First-principles data

Si0.5Ge0.5(100)-(2×1), with one H on each dimer atom, band of the symmetric Si-C stretch of CH3 bonded to Si (one mode per cell) at the reacting site after the step Si-H* + SiMe3(NMe2) → Si-SiMe3* + HNMe2, 1.2 nm² cell | r2SCAN+rVV10 (remark: one random arrangement of the alloy; the product may have lower forms) | harmonic wavenumber 625 cm-1 | harmonic wavenumber with D in place of H 560 cm-1
otherwise H-passivated (110) surface of Si, gain peak (mostly the Si-H stretch of SiH bonded to Ge) in the infrared difference spectrum (after less before, reacting groups only, field normal to the surface, 20 cm-1 line width) of the step SiH3* → SiH* + H2(g) (at two bonded surface atoms (Ge-SiH3 and Ge-H)), lateral cell size 1.3 nm² | r2SCAN+rVV10 (remark: the product may have lower forms) | harmonic wavenumber 2020 cm-1
ordered Hf₀.₅Zr₀.₅O₂ (space group Pc), carbon-strontium pair (C_O–Sr_Hf), polar orthorhombic phase, Hf and Zr in alternate (001) planes, charge +4, at a 3-fold site of O, C1 symmetry, local vibrational mode: the 3rd highest of 5, mostly of atoms other than the defect's C | RPBE at r2SCAN's lattice (remark: its lab check passed, but had no case like this; the structure changed as it relaxed) | harmonic wavenumber 1089 cm-1
α-quartz silica (space group P3₂21), boron-sulfur pair (B_Si–S_O), charge 0, C1 symmetry, local vibrational mode: the 3rd highest of 4, in a phonon gap | PBEsol at r2SCAN's lattice (remark: its lab check passed, but had no case like this) | harmonic wavenumber 910 cm-1
Ge(001)-(2×1):H surface (termination intact outside the sites involved), band of the symmetric Si-H stretch of SiH3 bonded to Ge (2 modes per cell) at the reacting site after the step Si2H6(g) → SiH3* + SiH3* (at the two atoms of one dimer (bare Ge and bare Ge)), lateral cell size 2.6 nm² | rev-vdW-DF2 (remark: the product may have lower forms) | harmonic wavenumber (intensity-weighted mean) 2125 cm-1
hydroxyl-covered (0001) face of alpha-Al₂O₃ with 15.3 bridged OH groups/nm², band of the Mo-O stretch of O bonded to two Al and Mo (mixed with the skeletal bend at Al bonded to six O; one mode per cell) at the reacting site after the step O-H* + MoOCl4 → O-MoOCl3* + HCl, lateral cell size 1.4 nm² | rev-vdW-DF2 (remark: such values missed their lab check in r2SCAN+rVV10; the product may have lower forms; less sure, as it couples to atoms that were held) | harmonic wavenumber 725 cm-1
gaseous ReO2⁺, triplet, cation of: rhenium dioxide | ωB97X-D3(BJ) (remark: a ground state's spin is unsure) | harmonic wavenumber (mode 1 of 3 in ascending order) 355 cm-1 | harmonic wavenumber (mode 2 of 3 in ascending order) 1055 cm-1 | harmonic wavenumber (mode 3 of 3 in ascending order) 1147 cm-1
β-Si3N4(0001) with 6.0 NH2 and 6.0 NH per nm², band of the antisymmetric Si-H stretch of SiH2 bonded to I and N (one mode per cell) at the reacting site after the step N-H* + SiH2I2 → N-SiH2I* + HI, 1.5 nm² cell | rev-vdW-DF2 (remark: such values missed their lab check in r2SCAN+rVV10; the product may have lower forms) | harmonic wavenumber 2170 cm-1
hydroxylated monoclinic HfO2(-111), with 2.3 terminal OH and 2.3 bridging OH per nm², band of the bend of OH bonded to two Hf (the 2nd highest in wavenumber of 4 such; one mode per cell) at the reacting site after the step O-H* + SiMe3(NMe2) → O-SiMe3* + HNMe2, 1.3 nm² cell | r2SCAN+rVV10 (remark: such values missed their lab check in r2SCAN+rVV10; the product may have lower forms) | harmonic wavenumber 861 cm-1 | harmonic wavenumber with D in place of H 624 cm-1
hydroxylated β-Ga₂O₃(010) surface with 5.8 terminal and 5.8 bridging OH groups per nm², band of the O-H stretch of hydrogen-bonded OH bonded to two Ga (the highest in wavenumber of 4 such; 2 modes per cell), lateral cell size 1.4 nm² | rev-vdW-DF2 (remark: such values missed their lab check in r2SCAN+rVV10) | harmonic wavenumber (intensity-weighted mean) 3350 cm-1
bare AlN(10-10), band of the symmetric Si-C stretch of CH3 bonded to Si (mixed with the skeletal bend at Al bonded to four N; one mode per cell) at the reacting site after the step SiMe3(NMe2) → SiMe3* + NMe2*, 0.9 nm² cell | PBEsol (remark: the product may have lower forms) | harmonic wavenumber 631 cm-1
gaseous SiClBr2⁺, singlet, cation of: dibromochlorosilyl radical | ωB97X-D3(BJ) | harmonic wavenumber (mode 1 of 6 in ascending order) 126 cm-1 | harmonic wavenumber (mode 2 of 6 in ascending order) 151 cm-1 | harmonic wavenumber (mode 3 of 6 in ascending order) 218 cm-1 | harmonic wavenumber (mode 4 of 6 in ascending order) 339 cm-1 | harmonic wavenumber (mode 5 of 6 in ascending order) 637 cm-1 | harmonic wavenumber (mode 6 of 6 in ascending order) 725 cm-1
gaseous InOF, name: fluorooxoindium | ωB97X-D3(BJ) | harmonic wavenumber (mode 1 of 4 in ascending order) 159 cm-1 | harmonic wavenumber (mode 2 of 4 in ascending order) 159 cm-1 | harmonic wavenumber (mode 3 of 4 in ascending order) 623 cm-1 | harmonic wavenumber (mode 4 of 4 in ascending order) 830 cm-1
otherwise H-covered 4H-SiC(11-20), band of the Si-H stretch of SiH bonded to three C (the lower in wavenumber of 2 such; one mode per cell) at the reacting site before the step SiH4(g) → SiH3* + H* (at two bonded surface atoms (bare Si and bare C)), 1.1 nm² cell | PBEsol | harmonic wavenumber 2067 cm-1
H-terminated diamond(111) (one H per surface C atom), loss peak (mostly the C-H stretch of CH bonded to three C) in the infrared difference spectrum (after less before, reacting groups only, field normal to the surface, 20 cm-1 line width) of the step C-H* + SiMe3(NMe2) → C-SiMe3* + HNMe2, lateral cell size 0.9 nm² | r2SCAN+rVV10 (remark: the product may have lower forms) | harmonic wavenumber 2926 cm-1
gaseous MoI2, name: molybdenum diiodide | ωB97X-D3(BJ) | harmonic wavenumber (mode 1 of 3 in ascending order) 36 cm-1 | harmonic wavenumber (mode 2 of 3 in ascending order) 210 cm-1 | harmonic wavenumber (mode 3 of 3 in ascending order) 282 cm-1
gaseous O3, name: ozone | ωB97X-D3(BJ) | harmonic wavenumber (mode 1 of 3 in ascending order) 736 cm-1 | harmonic wavenumber (mode 2 of 3 in ascending order) 1087 cm-1 | harmonic wavenumber (mode 3 of 3 in ascending order) 1190 cm-1
baddeleyite (zirconia), hydrogen-oxygen pair (Hᵢ–Oᵢ), charge +1, at a 3-fold site of O, C1 symmetry, local vibrational mode: the 3rd highest of 3, a bend or wag of H across its bond to O | HSE06 at r2SCAN's lattice | harmonic wavenumber 926 cm-1
zinc-blende aluminum arsenide (space group F4̄3m), oxygen-hydrogen pair (O_As–Hᵢ), charge 0, Cs symmetry, local vibrational mode: the 3rd highest of 10 found about its light atoms, a bend or wag of H across its bonds to Al and Al | HSE06 at r2SCAN's lattice (remark: further local modes may be missing) | harmonic wavenumber (64-site cell, one k-point) 649 cm-1
hydroxylated wurtzite ZnO(0001), with 5.6 bridging OH per nm², band of the bend of OH bonded to three Zn (the higher in wavenumber of 2 such; one mode per cell) at the reacting site after the step O-H* + SiMe3(NMe2) → O-SiMe3* + HNMe2, 1.1 nm² cell | rev-vdW-DF2 (remark: such values missed their lab check in r2SCAN+rVV10; the slab has an unscreened polarization field; the product may have lower forms) | harmonic wavenumber 598 cm-1
alpha-gallium nitride, lithium substituting for gallium (Li_Ga), charge 0, Cs but nearly C3v symmetry, local vibrational mode: the 2nd highest of 5, mainly a stretch of N-Li, in a phonon gap | PBEsol at r2SCAN's lattice (remark: its lab check passed, but had no case like this) | harmonic wavenumber 446 cm-1